First-principles data

We ran PBE on TaVN₂ (P-6, hexagonal) (uniaxial strain ∥ [1-100]: -0.75%) and found that its electronic DOS in a window of about ±0.4 eV centered on the Fermi energy is 0.246 states/eV per atom, its strain energy is 0.772 meV atom⁻¹ and its uniaxial stress (tension positive) is -2.976 GPa.

We ran PBE on PbSi₂CGe₂ (P3m1, trigonal) and found that its bulk modulus B0 is 56 GPa.